formula	symmetry	functional	remark	result
ErMnNi4	F-43m	r²SCAN	4f moments left out	log moment slope with log volume 0.35; hydrostatic bulk modulus 153 GPa
La2YbNbO6	P21/c	r²SCAN	-	nearest neighbours (Nb–O) 2.06 Å; nearest neighbours (Yb–O) 2.27 Å; nearest neighbours (La–O) 2.39 Å
BaLaPuO6	P-31c	r²SCAN	-	hole mass (in the ab plane) 9.8 m_e; hole mass (along c) 2.5 m_e
Mn2La2BaO7	No. 139	HSE06	-	computed band gap 0.00 eV
ZnIr4Hf2Sc	No. 166	r²SCAN	-	permittivity at 633 nm (ε1) 0.78; permittivity at 633 nm (ε2) 13
YAgO2	P63/mmc	r²SCAN	-	energy above hull 0.0 meV/atom; cohesive energy 5.65 eV/atom; density 5.76 g/cm³
PdTaHf2	No. 123	r²SCAN	-	energy of formation -0.33 eV/atom
MnTa3P6O24	No. 1	r2SCAN+U	-	energy above hull 0.0 meV/atom; density 4.07 g/cm³; formation energy with spin-orbit coupling -2.718 eV/atom
Sc2ZrNiIr2Al3	Amm2	r²SCAN	-	quadrupole coupling size (Zr) 22.0 MHz; highest NQR line (Zr) 5.85 MHz; field gradient Vzz (Ni) 2.34 ×10²¹ V/m²; field gradient's asymmetry (Ni) 0.00; quadrupole coupling size (Ni) 9.18 MHz; highest NQR line (Ni) 4.59 MHz
C5H10N3O4P	No. 2	r2SCAN+rVV10	-	electrons per atom (filled shells, O 2p) 5.0; band centre from the valence band top (filled shells, O 2p) -3.40 eV; electrons per atom (filled shells, N 2p) 3.8; band centre from the valence band top (filled shells, N 2p) -5.01 eV
AlPSe4	I222	HSE06	-	computed band gap 2.21 eV
skutterudite Fe4LaAs12	-	r²SCAN	-	states at the Fermi level 0.41 per eV per atom